Zn2Cu2CdSe5 (R3m, No. 160) | HSE06 | formation energy from the elements: -0.48 eV/atom
AuCNS (R3m, No. 160) | RPA@r²SCAN | formation energy from the elements: 0.53 eV/atom
ordered In0.8Al0.2P0.8As0.2 (Imm2, No. 44) | r2SCAN | formation energy from the elements: -0.43 eV/atom
Sr4TeSe3 (P4/mmm) | r²SCAN+D3(BJ) | formation energy from the elements: -2.30 eV/atom
Cd4BeSeTe4 (R3m, No. 160) | vdW-DF3-opt1 (remark: doubtful: it includes the strain energy of another functional's geometry) | formation energy from the elements: -0.38 eV/atom
TaW2Cr (Imm2) | r2SCAN | formation energy from the elements: 0.07 eV/atom
AuPd2V (P4/mmm, No. 123) | rev-vdW-DF2 | formation energy from the elements: -0.22 eV/atom
MgBe3S2Se2 (R3m, No. 160) | r2SCAN | formation energy from the elements: -1.10 eV/atom
VNb4C2N3 (P-6m2, No. 187) | MACE-MPA-0 (machine-learned potential) | formation energy from the elements: -0.69 eV/atom
PbSrTl2Br6 (R3, No. 146) | r²SCAN+rVV10 | formation energy from the elements: -1.56 eV/atom
Nb2WC2Si (P63/mmc, No. 194) | PBEsol | formation energy from the elements: -0.35 eV/atom
InZnCa4 (P4/mmm, No. 123) | MS0 (remark: doubtful: it includes the strain energy of another functional's geometry) | formation energy from the elements: -0.24 eV/atom
AlIr2Mo (P4/mmm, No. 123) | vdW-DF-C09 (remark: doubtful: it includes the strain energy of another functional's geometry) | formation energy from the elements: -0.63 eV/atom
ordered LiAlS1.5Se0.5 (C2, No. 5) | PET-OMat-S+D3(BJ) (machine-learned potential) | formation energy from the elements: -1.31 eV/atom
AgZn5Si (P4/mmm, No. 123) | PET-OMat-S (machine-learned potential) | formation energy from the elements: 0.05 eV/atom
Bi4S3O4 (Amm2, No. 38) | PBEsol | formation energy from the elements: -0.92 eV/atom
HgNi (Pm-3m) | RPA@PBEsol (remark: doubtful: it includes the strain energy of another functional's geometry) | formation energy from the elements: 0.13 eV/atom
ordered In0.6Al0.4P0.4Sb0.6 (R3m, No. 160) | GAM | formation energy from the elements: 0.18 eV/atom
Al7InN5As3 (Pm, No. 6) | MACE-MPA-0 (machine-learned potential) | formation energy from the elements: -0.65 eV/atom
ordered ZnSe0.5Te0.5 (P3m1, No. 156) | PBEsol | formation energy from the elements: -0.49 eV/atom
B2NP (I-42d) | RPA@r²SCAN | formation energy from the elements: -0.49 eV/atom
Pb2HgSnTe4 (P4mm) | PET-OMat-S (machine-learned potential) | formation energy from the elements: -0.26 eV/atom
Sn3ZrSe8 (P2/m, No. 10) | r²SCAN+rVV10 | formation energy from the elements: -0.67 eV/atom
Bi2Au3Na2Cs (R-3m, No. 166) | r²SCAN+SOC | formation energy from the elements: -0.37 eV/atom